Simulation summary

We ran HISS on the complex formed by an O vacancy defect and a S-on-O substitution (Vac(O)–S(O)) in m-hafnia (on O bonded to 3 Hf at 2.08 Å on average and O bonded to 3 Hf at 2.08 Å on average, magnetization 1 μB per cell at charge -1 and 0 μB per cell at charge -2) (remark: it has rearranged away from the named sites; one charge is never the lowest (negative U); the host also self-traps holes; such values missed their lab check) and found that its emission width at 0 K (hole capture at charge -2) is 0.44 eV. We ran ωB97M-V with measured sublimation enthalpies and rev-vdW-DF2's formation energy of the solid on the reaction TiI4(g) + Si3H8(g) → TiSi2(s) + SiI4(g) + 4 H2(g) (remark: this method missed its lab check) and found that its reaction enthalpy at 298 K is -1.75 eV. When the etch step (*Ge)SiF3 + HF(g) + H2O(g) → *GeH + H2O(g) + SiF4(g) (HF breaking the last Si-Ge back bond, with H2O as the proton's relay; once the site has reacted with 2 HF) on 2×1-reconstructed Si0.5Ge0.5(100) surface, one H per dimer atom (Si site, starting bonds (Å): F 1.58, F 1.59, F 1.59, Ge 2.37, cell 1.22 nm²) is calculated with r2SCAN+rVV10 (remark: not checked against measurements; one random arrangement of the alloy), the co-adsorption energy of both molecules before reaction (negative if bound) is -0.87 eV, the reaction energy (from the separated reactants to the separated products) is -1.34 eV, the reaction energy (from the separated reactants to the adsorbed products, before desorption) is -1.91 eV and the desorption energy of both gaseous products is 0.57 eV. When the Ti-N pair (Ti on Rh's site and interstitial N) in Rh in Fm-3m (108-site supercell, 3.38 Å apart, sharing 3 host neighbours, N beside 6 Rh) is calculated with DFT (r2SCAN), the shortest N-Rh distance is 2.00 Å. We ran hybrid DFT (HSE06) on an Y-on-La substitution (Y(La)) in hexagonal lanthana (charge -1, spin 1/2, about Cs symmetry, nucleus: La with 7 O at 2.31 to 2.76 Å, 3.95 Å from the atom with the most spin, mean of 2 alike) (remark: hardly checked against measurements for such a metal; the defect's images may have set the spin's place; the orbital term is left out, and may be large; the isotropic part lacks core polarization) and found that its principal ¹³⁹La hyperfine value (smallest in size) is 15.1 MHz, its principal ¹³⁹La hyperfine value (middle in size) is 15.6 MHz and its principal ¹³⁹La hyperfine value (largest in size) is 16.3 MHz. When substitutional Ti on the Ni site at the NiAl(110)/Ru(0001) coincidence interface (area per solute 0.93 nm², surface cell ratio 8:15, relative rotation 30°, residual Ru strain -0.2% / -2.2%) is calculated with DFT (r2SCAN) (remark: not checked against measurements; an idealized interface, with no sites tried inside the Ru; the conductor would break within itself first), the free-surface segregation energy from a substitutional site in bulk NiAl (negative if bound) (solute on the Ru fracture surface) is -1.53 eV. When the exchange equilibrium [Ti(PO4)(OH)3(H2O)]^2- + H3PO4 <=> [Ti(HPO4)2(OH)2(H2O)]^2- + H2O in aqueous medium (ligand, in any protonation state: phosphate) is calculated with ωB97M-V/SMD//B3LYP-D4 with 12 explicit outer waters (remark: not checked against measurements, and ωB97M-V/SMD's mean absolute error on binding constants is 2.5 log units), the log10 of the equilibrium constant at 25 °C is 7.0 and the standard Gibbs energy of reaction at 25 °C is -40.1 kJ/mol. We ran DFT (r2SCAN) on an O atom (of a hydroxyl; neighbours Ga at 1.94 Å (which has 6 O), In at 2.09 Å (4 O); H at 1.002 Å; 1.0 Å from the defect) at interstitial H (charge -1; as a hydroxyl; nearest metals Ga at 2.3 Å, In at 2.6 Å, In at 2.7 Å, Ga at 2.7 Å and Ga at 2.7 Å) in amorphous indium gallium oxide with an atomic In:Ga ratio of 1:1 (remark: such values missed their lab check; a learned potential made the glass; metals trap two of the electrons, and in HSE06 such forms are almost never as stable as charge +1; includes a lasting rearrangement of the glass) and found that its quadrupole coupling C_Q of ¹⁷O is 6.82 MHz and its field-gradient asymmetry η is 0.16.